DFT results

monoclinic ordered AlP0.25As0.75 in Cm; PW91; longitudinal sound velocity v_l (polycrystalline) 6.249 km s⁻¹; polycrystalline shear wave velocity 3.590 km s⁻¹; Debye characteristic temperature from elastic data 417.1 K